Simulation summary

Crystal, Theory, Remark, "log10(k_rev/s⁻¹) at 300 °C, per site at unit coverages"
the reaction SiH3F* → SiH2F* + H* on Co/Si-terminated CoSi2(110), harmonic transition-state theory on rev-vdW-DF2, this method missed its lab check on barriers; it probably has a faster way to split; a reactant or product has no intact minimum, 1.8